compound	symmetry	system	theory	mean B–Ge distance over 3 neighbors of the defect B atom in a 64-site cell with one k-point [angstrom]
diamond-cubic Ge	Fd-3m	B on Ge's site next to Bi on Ge's site, at the measured lattice, charge 0, C3v symmetry	PBEsol	2.123